Calculations on GeCl4(ads) on bare monoclinic-phase ZrO2(-111) (coverage 0.75 per nm², intact) with r2SCAN+rVV10 (remark: at best metastable, as a reacted form is lower in r2SCAN+rVV10) yield a shortest bond from adsorbate Cl to surface Zr of 2.61 Å, a shortest bond from adsorbate Ge to surface O of 1.74 Å and a largest change in Ge-Cl bond length on adsorption of 0.380 Å.